DFT results

crystal	case	method	remark	zero-point correction to the activation barrier from the adsorbed state [eV]
α-cristobalite SiO2(101) with 4.9 single silanols per nm²	etch step (*O)2SiF2 + HCl(g) + H2O(g) → (*O)SiClF2 + *OH + H2O(g) (HCl breaking the Si-O back bond, with H2O as the proton's relay; once the site has reacted with 1 HF), 1.63 nm² cell	r²SCAN+rVV10	the saddle covers only a later part of the step; the saddle covers only part of the step	0.06